DFT results

compound & space group & case & functional & remark & result \\
\hline
Sn$_2$Se$_3$ (tin sesquiselenide) & R$\bar{3}$m, #166 & - & DFT-LDA & - & density of electronic states g(E) within roughly 0.2 eV on either side of the Fermi level 0.397 states/eV per atom \\
Hf$_3$Ni$_2$Ta & Fmm2, #42 & - & HSE & - & density of electronic states g(E) within roughly 0.2 eV on either side of the Fermi level 0.591 states/eV per atom \\
Zr2TaMoC4 & R3m & (11-20) surface, 6.4 Å film & optB88-vdW & - & density of electronic states g(E) within roughly 0.2 eV on either side of the Fermi level 0.445 states/eV per atom \\
AgAuLa$_2$Mg$_4$ & Amm2, #38 & - & r2SCAN+SOC & - & density of electronic states g(E) within roughly 0.2 eV on either side of the Fermi level 0.598 states/eV per atom \\
AlAu$_4$Y$_5$ & P4/mmm, #123 & (1 0 1) surface, 13.9 Å film & mBEEF & - & density of electronic states g(E) within roughly 0.2 eV on either side of the Fermi level 0.672 states/eV per atom \\
Cu$_4$Si$_2$Y$_3$ & C2/m, #12 & (0 0 1) surface, 23.0 Å film & r2SCAN+SOC & doubtful: the cells may differ in a second way, such as a distortion that only some of them made, so their differences needn't come from the stated change & density of electronic states g(E) within roughly 0.2 eV on either side of the Fermi level 0.441 states/eV per atom \\
CNSn$_2$Zr$_4$ & P$\bar{3}$m1, #164 & (11$\bar{2}$0) surface, 5.0 Å film & HSE & - & density of electronic states g(E) within roughly 0.2 eV on either side of the Fermi level 0.500 states/eV per atom \\
Pd5Sn & C2/m & (010) surface, 8.0 Å film & GGA-PBEsol & - & density of electronic states g(E) within roughly 0.2 eV on either side of the Fermi level 0.836 states/eV per atom \\
Ta3Al2 & P4/mbm & (100) surface, 6.9 Å film & r²SCAN & - & density of electronic states g(E) within roughly 0.2 eV on either side of the Fermi level 0.735 states/eV per atom \\
AsHfOs & P$\bar{6}$2m, #189 & (10$\bar{1}$0) surface, 22.5 Å film & r²SCAN & - & density of electronic states g(E) within roughly 0.2 eV on either side of the Fermi level 0.448 states/eV per atom \\
ScHfTi2Sb2 & I4mm & (100) surface, 9.9 Å film & GGA-PBEsol & - & density of electronic states g(E) within roughly 0.2 eV on either side of the Fermi level 1.183 states/eV per atom \\
FeZn2 & Cmcm & (001) surface, 6.3 Å film & r²SCAN & - & density of electronic states g(E) within roughly 0.2 eV on either side of the Fermi level 0.560 states/eV per atom; largest local magnetic moment (spin contribution) 2.991 μB \\
Al$_4$Co$_2$Ir & R$\bar{3}$m, #166 & - & vdW-DF & - & density of electronic states g(E) within roughly 0.2 eV on either side of the Fermi level 0.647 states/eV per atom \\
AgBiSn$_2$ & Cmcm, #63 & (0 0 1) surface, 4.3 Å film & DFT-LDA & - & density of electronic states g(E) within roughly 0.2 eV on either side of the Fermi level 0.460 states/eV per atom \\
Y2CoAl4Ge2 & I4/mmm & (001) surface, 9.7 Å film & vdW-DF-C09 & - & density of electronic states g(E) within roughly 0.2 eV on either side of the Fermi level 0.636 states/eV per atom \\
GaIr$_2$Ni$_5$ & Fmmm, #69 & (1 1 0) surface, 10.4 Å film & GGA-PBEsol & - & density of electronic states g(E) within roughly 0.2 eV on either side of the Fermi level 1.548 states/eV per atom \\
Ba2MnO4 & I4/mmm & (100) surface, 9.8 Å film & r2SCAN+rVV10 & not the ground state & density of electronic states g(E) within roughly 0.2 eV on either side of the Fermi level 0.179 states/eV per atom; spin polarisation in the vicinity of the Fermi level 6.71 %; largest local magnetic moment (spin contribution) 2.787 μB \\
Ag$_2$LaZn & R$\bar{3}$m, #166 & (10$\bar{1}$0) surface, 7.9 Å film & r²SCAN & - & density of electronic states g(E) within roughly 0.2 eV on either side of the Fermi level 0.729 states/eV per atom \\
In$_2$Ni & Fddd, #70 & (1 0 0) surface, 7.9 Å film & HSE & - & density of electronic states g(E) within roughly 0.2 eV on either side of the Fermi level 0.366 states/eV per atom \\
MoVTe4 & Cm & - & vdW-DF2 & - & density of electronic states g(E) within roughly 0.2 eV on either side of the Fermi level 0.464 states/eV per atom \\
Al$_6$Cu$_2$RuW & Amm2, #38 & (0 1 0) surface, 6.4 Å film & HISS+SOC & doubtful & density of electronic states g(E) within roughly 0.2 eV on either side of the Fermi level 0.366 states/eV per atom \\
VPd2Zn & P4/mmm & - & HSE03 & - & density of electronic states g(E) within roughly 0.2 eV on either side of the Fermi level 0.500 states/eV per atom; avg. Fermi velocity v$_F$ 4.852 10⁵ m/s \\
TaTi$_2$ & P6/mmm, #191 & (10$\bar{1}$1) surface, 11.3 Å film & GGA-PBEsol & doubtful: the cells may differ in a second way, such as a distortion that only some of them made, so their differences needn't come from the stated change & density of electronic states g(E) within roughly 0.2 eV on either side of the Fermi level 1.986 states/eV per atom \\
AlIrRhZn & F$\bar{4}$3m, #216 & (1 1 0) surface, 6.3 Å film & HSE & doubtful & density of electronic states g(E) within roughly 0.2 eV on either side of the Fermi level 0.359 states/eV per atom \\